Calculated properties

When the band of the Si-O stretch of O bonded to Hf and Si (one mode per cell) at the reacting site after the step O-H* + HfCp2Me2 → O-Hf(C5H5)2Me* + CH4 on hydroxylated α-cristobalite SiO2(101) (single silanols, 4.9 OH/nm²) (computational cell 1.6 nm² in area) is calculated with DFT-PBEsol (remark: not checked against measurements; the product may have lower forms; rough, from few k-points), the sum of the two in-plane components of the infrared intensity per cell is 57 km/mol.